Computed values

According to r2SCAN+rVV10, the reaction Si-O + H2S → Si-SH + H-O of one molecule with one Si-O bond in B- and P-doped silica glass with B:P:Si = 3:2:14 (simulated as Si28B6P4O75) (at one 1.62 Å bond picked as typical, with the attacked Si bonded to 4 O, and the leaving O to 2 Si at an angle of 143° to the bond, with the molecule beside it, before it reacts) (remark: the glass is a bond-switching model) has a distance of the departing oxygen atom from the attacked silicon atom of 1.62 angstrom, a Si(attacked)–S(molecule) distance of 3.36 angstrom, a distance between the attacking molecule's sulfur and the transferring hydrogen of 1.34 angstrom and an O···H distance (leaving atom to transferred atom) of 4.11 angstrom. At the r2SCAN+rVV10 level, the reaction Si-O + H2S → Si-SH + H-O of one molecule with one Si-O bond in non-crystalline La2Si2O7 (at one 1.66 Å bond picked as typical, with the attacked Si bonded to 4 O, and the leaving O to 2 Si at an angle of 118° to the bond, with the molecule beside it, before it reacts) (remark: a learned potential made the glass; other bonds change too) shows a distance of the departing oxygen atom from the attacked silicon atom of 1.64 angstrom, a Si(attacked)–S(molecule) distance of 3.30 angstrom, a distance between the attacking molecule's sulfur and the transferring hydrogen of 1.35 angstrom and an O···H distance (leaving atom to transferred atom) of 3.41 angstrom.